At the r2SCAN+rVV10 level, VTeF2 [P4/mmm] (on the lattice of TaTeF2) shows an average DOS within approximately ±0.2 eV of the Fermi level of 0.751 states/eV per atom, a Fermi velocity averaged over the Fermi surface of 2.150 10⁵ m/s, a spin polarization around the Fermi energy of 73.13 % and a largest local magnetic moment (spin contribution) of 1.897 Bohr magnetons.
At the LDA (VWN) level, rhombohedral ordered Ta0.8Nb0.2C [#166] (-3% strain along the [0001] axis, no transverse cell relaxation) shows an average DOS within approximately ±0.2 eV of the Fermi level of 0.351 states/eV per atom.
At the PW91 level, cubic indium aluminum oxide InAlO3 [#221] (same cell size and shape as YAlO3) shows an average DOS within approximately ±0.2 eV of the Fermi level of 0.266 states/eV per atom.
At the LDA level, TiWS3Se [P3m1] (+1.5% biaxial strain in the (0001) plane, other dimensions held) (remark: doubtful) shows an average DOS within approximately ±0.2 eV of the Fermi level of 0.291 states/eV per atom.
At the PBEsol level, WNbCN [Pm] shows an average DOS within approximately ±0.2 eV of the Fermi level of 0.511 states/eV per atom.
At the WC level, TiPtSe2Te2 [P-3m1] (at 3 GPa) shows an average DOS within approximately ±0.2 eV of the Fermi level of 0.590 states/eV per atom, a spin polarization around the Fermi energy of 35.29 % and a largest local magnetic moment (spin contribution) of 0.254 Bohr magnetons.
At the r2SCAN level, tetragonal ordered Ba0.5Ca0.5TaO3 [#121] (same cell size and shape as SrCaTa2O6) shows an average DOS within approximately ±0.2 eV of the Fermi level of 0.251 states/eV per atom.
According to LDA, orthorhombic chromium lead oxide CrPbO4 [#65] (+0.5% equibiaxial strain in (001)) has an average DOS within approximately ±0.2 eV of the Fermi level of 0.405 states/eV per atom, a spin polarization around the Fermi energy of 92.26 % and a largest local magnetic moment (spin contribution) of 1.855 Bohr magnetons.